Formula, Symmetry, Functional, Result
ordered Rb₁.₅Li₁.₅Sb, R3̄m, hybrid DFT (HSE06), calculated direct band gap 1.84 eV
Sc₃AlO₆, Pna2₁, hybrid DFT (HSE06), calculated direct band gap 6.02 eV; ρ 3.86 g/cm^3
strontium iodide (SrI₂), Pnma, hybrid DFT (HSE06), calculated direct band gap 4.78 eV
Pb₂ZnF₆, Cm, hybrid DFT (HSE06), calculated direct band gap 6.20 eV; ρ 7.26 g/cm^3; energy above the lowest-energy combination of other phases 24 meV atom⁻¹
TiVO₄, Pmn2₁, DFT (r2SCAN), calculated direct band gap 0.55 eV
TlBiHf₂O₆, R3, r2SCANh, calculated direct band gap 3.38 eV; ρ 9.93 g/cm^3; energy above the lowest-energy combination of other phases 77 meV atom⁻¹
Rb₃K₅Be₈O₁₂, Pm, r2SCAN+rVV10, calculated direct band gap 3.84 eV
(ICl₃O)(Cl₂), Cm, HSE06+D3, calculated direct band gap 3.26 eV; ρ 2.62 g/cm^3
sodium hexafluoroaluminate (Na₃AlF₆), Fm3̄m, hybrid DFT (HSE06), calculated direct band gap 8.33 eV
TlLu₂AsS₂, P3̄m1, hybrid DFT (HSE06), calculated direct band gap 2.52 eV
double perovskite Sr₂MgOsO₆, -, hybrid DFT (HSE06), calculated direct band gap 0.98 eV; ρ 6.61 g/cm^3
Ba₃SrBi₂O₉, P3̄m1, DFT (r2SCAN), calculated direct band gap 0.82 eV